Simulation summary

At the HSE06 level, orthorhombic FeIr5 [Cmmm] (uniaxial strain ε = +2.4% along [100]) shows a magnetic moment per atom of 0.0 μB per atom. According to LDA, orthorhombic Ga4In2La2PdPt [C222] has a mean density of states in a window of roughly ±0.4 eV centred on EF of 0.479 states/eV per atom. According to PBEsol, B2AlP2As [I-4m2] has a second-order elastic constant C13 of 74.32 GPa, a second-order elastic constant C33 of 247.8 GPa, a second-order elastic constant C44 of 99.28 GPa, a Poisson's ratio (Voigt–Reuss–Hill average) of 0.211, a calculated Vickers hardness (empirical relation) of 13.35 GPa and an isotropic aggregate VP of 8.397 km s⁻¹. At the PBEsol level, YNi4Ge [Cmmm] shows a mean density of states in a window of roughly ±0.2 eV centred on EF of 0.655 states/eV per atom, a polycrystalline shear modulus in the Voigt-Reuss-Hill approximation of 74.19 GPa, an aggregate Young's modulus Y (VRH) of 193.6 GPa, a Poisson's ratio (Voigt–Reuss–Hill average) of 0.304, an isotropic aggregate VP of 5.705 km s⁻¹ and a polycrystalline shear wave velocity of 3.025 km s⁻¹. According to r²SCAN, monoclinic HfS2 [C2/m] has a computed E_gap of 1.4 eV. Measurements on HfS2 (phase not stated) find a band gap of 1.96 eV (single crystal, 298 K, indirect, E perpendicular to c, optical transmission). According to vdW-DF2, tetragonal As2CuHfSr [I-4m2] has a cell volume per atom of 24 Å^3/atom. At the HSE06 level, GdScCu2O2Te2 [P4mm] shows a cell volume per atom of 18 Å^3/atom. According to r²SCAN, tetragonal ordered AlAs0.2Sb0.8 [I-4] has a computed min. direct gap of 1.939 eV.